With r2SCAN+SOC, we obtain for a neutral N vacancy (site 1 of 5) in HfZr3TiN5 (R3m) (40-atom cell) a density of states within about 0.4 eV of the Fermi energy of 0.323 states/eV per atom. Calculations on Sb on a lattice site (SbSi) in diamond cubic silicon (Fd-3m, cubic) (1 in 54) with PBE (remark: doubtful: it includes the strain energy of another functional's geometry) yield an energy of substitution of 1.02 eV.